Computed values

Compound & Space group & System & Theory & Result \\
\hline
HfS2 & Fd-3m & Al on Hf's site & DFT-HSE06 & transition level above valence band (+1/-1) 0.46 eV; transition level below conduction band (+1/-1) 0.98 eV \\
2H-moly disulfide & P6$_3$/mmc & Te atom occupying a S lattice site ($\mathrm{Te_{S}}$), under the most favorable growth conditions for the defect & r²SCAN+rVV10 with HSE06 band edges & formation energy with Fermi level in mid gap 0.22 eV \\